Computed values

HSE06 on r²SCAN geometries run on ZnO:Sc (P63mc, [Sc] = 2.6×10²¹ cm⁻³, 6.25% of Zn sites), non-SOC calculation, ordered array of neutral impurities, host at its undoped r2SCAN lattice constants (remark: this method missed its lab check) finished: Moss–Burstein shift from rigid-band filling of the pure host to the same electron concentration = 1.999 eV, rigid-band conductivity effective mass of the pure host at the same free-electron density = 0.550 m₀, unscreened plasmon energy of the undoped host at matched electron density in the rigid-band approximation (RBA) = 2.57 eV